compound	space group	functional	remark	result
rhombohedral Ca3Cu8Zn	R3m	DFT (r2SCAN)	-	unscreened free-electron (Drude) plasma energy 3.73 eV; lowest principal unscreened plasma frequency 3.27 eV; position of the lowest plasmon resonance 10.07 eV; −ε′/ε″ (633 nm) 0.76; solar absorptance of an opaque sample 30 %; visible light transmittance of a 10 nm film 37 %
BaSrBi4	Pm	r2SCAN+rVV10	-	absolute value of eQV_zz/h at the strontium nucleus 11.3 MHz; highest zero-field quadrupole resonance frequency of the Sr nuclei 1.87 MHz
tetragonal MoZnSn4	I4/mcm	DFT (r2SCAN)	-	magnetic moment per atom 0.06 μB/atom
monoclinic Fr2SiTe4	C2/m	r2SCAN+rVV10	-	energy above hull (E_hull) 0.0 meV/atom; mass per unit volume 5.26 g/cc; SOC-corrected formation energy -0.717 eV/atom
tetragonal NdPuZn2Sb2O2	P4mm	DFT (r2SCAN)	-	total magnetic moment μ_tot excluding 4f electrons 0.00 μB per formula unit
orthorhombic Ag3RhF6	Fmmm	r2SCAN shifted to the HSE06 gap	-	computed absorption edge offset above E_g 0.71 eV; absorption threshold for vertical transitions at α = 10 μm⁻¹ 4.06 eV; absorption coefficient at 589 nm from direct transitions 0.00 per μm; ideal solar cell efficiency for a 0.5 μm thick absorber with direct absorption only 3.1 %
tetragonal Mg12RhIn3	P4/mmm	DFT (r2SCAN)	-	colour parameter L* 91; color coordinate a* 1; colour coordinate b* 1; metric chroma C*_ab 1
monoclinic Ag2In8Ga	C2/m	DFT (r2SCAN)	metallic, and in good metals electrons carry most of the heat	B/G 4.98; longitudinal acoustic velocity 2.80 km/s; transverse sound velocity 1.12 km/s; average acoustic velocity 1.26 km/s; Debye temperature θ_D 130 K; amorphous limit of the lattice thermal conductivity 0.33 W/(m K)